Simulation summary

* MoTa₂CN₂ (space group Amm2): AM05 density of states N(E) averaged over approximately E_F ± 0.2 eV 0.179 states/eV per atom
* cubic perovskite RuBaO₃, on the lattice of BaFeO3: r²SCAN (remark: doubtful) density of states N(E) averaged over approximately E_F ± 0.2 eV 0.264 states/eV per atom, highest spin magnetic moment among all atomic sites 1.455 μ_B
* α-Ca: GGA-PBEsol density of states N(E) averaged over approximately E_F ± 0.2 eV 1.290 states/eV per atom, Fermi-surface average of v_F 3.647 10⁵ m/s, isotropically averaged Drude plasma energy 4.075 eV, (ρλ)_avg over directions 11.93 10⁻¹⁶ Ω m²
* Sn₂Cu₃Ni₃ (space group Amm2), -3% biaxial strain in the (001) plane: GGA-PBE density of states N(E) averaged over approximately E_F ± 0.2 eV 0.550 states/eV per atom, E_strain 15.97 meV per atom, average in-plane stress (tensile positive) -6.067 GPa